EAM (force field) gives AgCuTi (No. 194) a volume of 16.1 A^3/atom.
r2SCAN meta-GGA gives BiAu3Na2KSb (No. 160) a volume of 26.9 A^3/atom.
GGA-PBEsol gives Sc3Te2S2 (No. 12) a volume of 22.7 A^3/atom.
HSE06 hybrid DFT gives AlRh2Ta (No. 123) a volume of 14.3 A^3/atom.
PET-OMat-S+D3(BJ) (machine-learned potential) predicts that MoSiGe (No. 153) (at 3 GPa) has a volume of 13.7 A^3/atom.
MS0 predicts that Fr2SnCl4 (I4/mmm) has a volume of 39.2 A^3/atom.
r²SCAN+SOC predicts that ZnRh2Nb (No. 123) has a volume of 14.5 A^3/atom.
GGA-PBEsol gives SnMgNa2Te4 (No. 10) a volume of 29.0 A^3/atom.